DFT-r2SCAN run on KLi2SbS4 (space group I-42m) finished: static dielectric constant ε0 = 7